When the Ga-N hydrolysis step in acidic wet etching of GaN (modeled by the GaCl2(H2O)-NH2 cluster) with aqueous H3O⁺ (microsolvated by 3 additional H2O, c(etchant) = 1 mol/L, bond hydrolysis) is calculated with ωB97M-V/SMD//B3LYP-D4 (remark: this method missed its lab check; includes the metal's uptake of water; the metal may hold too few waters), the electronic energy of the reactant complex relative to the isolated reactants is -52.3 kJ/mol, the electronic energy of the transition state relative to the separated reactants (Ga-N breaks and H transfer) is -2.0 kJ/mol and the electronic energy of the product complex relative to the isolated reactants is -70.4 kJ/mol.